Computed values

r²SCAN+U gives Ni2O3 (Fddd) a maximum spin polarization of the current over all directions of 0.0 %, a maximum altermagnetic spin splitting of 0.00 eV, an avg. altermagnetic splitting ΔE_avg of 0.000 eV and an energy by which the lowest altermagnetic ordering is favored over its best non-AM competitor of -119.1 meV per magnetic atom.
r²SCAN gives monoclinic La2CuRuO6 (P2_1/c, no. 14) a maximum spin polarization of the current over all directions of 0.0 %, a maximum altermagnetic spin splitting of 0.00 eV, an avg. altermagnetic splitting ΔE_avg of 0.000 eV and an energy by which the lowest altermagnetic ordering is favored over its best non-AM competitor of -3.5 meV per magnetic atom.
r²SCAN+U+rVV10 predicts that Li2TiCl4 (Imma) has a maximum spin polarization of the current over all directions of 0.0 %, a maximum altermagnetic spin splitting of 0.00 eV, an avg. altermagnetic splitting ΔE_avg of 0.000 eV and an energy by which the lowest altermagnetic ordering is favored over its best non-AM competitor of -0.2 meV per magnetic atom.
r²SCAN+U gives trigonal YbCrTeO6 (P-31c, no. 163) a maximum spin polarization of the current over all directions of 0.0 %, a maximum altermagnetic spin splitting of 0.00 eV, an avg. altermagnetic splitting ΔE_avg of 0.000 eV and an energy by which the lowest altermagnetic ordering is favored over its best non-AM competitor of -114.4 meV per magnetic atom.
r²SCAN+U predicts that orthorhombic RbMnZrF7 (Cmcm, no. 63) has a maximum spin polarization of the current over all directions of 0.0 %, a maximum altermagnetic spin splitting of 0.00 eV and an avg. altermagnetic splitting ΔE_avg of 0.000 eV.
r²SCAN+U predicts that monoclinic Y2MnFeO6 (P2_1/m, no. 11) has a maximum spin polarization of the current over all directions of 0.0 %, a maximum altermagnetic spin splitting of 0.00 eV, an avg. altermagnetic splitting ΔE_avg of 0.000 eV and an energy by which the lowest altermagnetic ordering is favored over its best non-AM competitor of -2.1 meV per magnetic atom.
r²SCAN gives CoS2 (Pa-3) a maximum spin polarization of the current over all directions of 0.0 %, a maximum altermagnetic spin splitting of 0.00 eV, an avg. altermagnetic splitting ΔE_avg of 0.000 eV and an energy by which the lowest altermagnetic ordering is favored over its best non-AM competitor of -85.2 meV per magnetic atom.
r²SCAN+U gives tavorite-type basic ferric sulfate a maximum spin polarization of the current over all directions of 0.0 %, a maximum altermagnetic spin splitting of 0.00 eV, an avg. altermagnetic splitting ΔE_avg of 0.000 eV and an energy by which the lowest altermagnetic ordering is favored over its best non-AM competitor of -5.3 meV per magnetic atom.
r²SCAN+rVV10 predicts that Gd6CoCl10 (P-1) has a maximum spin polarization of the current over all directions of 0.0 %, a maximum altermagnetic spin splitting of 0.00 eV and an avg. altermagnetic splitting ΔE_avg of 0.000 eV.